Crystal & Symmetry & System & Theory & Remark & Mean defect scattering rate of 1 THz phonons [ns⁻¹] & Mean defect scattering rate of 1.5 THz phonons [ns⁻¹] \\
\hline
rhombohedral indium gallium zinc oxide & R3m, rhombohedral & Be-for-In substitution (Be_In), ordered model, charge -1, Be relaxed off the site, no free-carrier scattering, 1e20 defects/cm³ & r2SCAN + T-matrix and Boltzmann transport & this method missed its lab check on dopants that give free carriers; the defect's scattering is probably a little low; the real, disordered material conducts heat much less well & 0.50 & 2.6 \\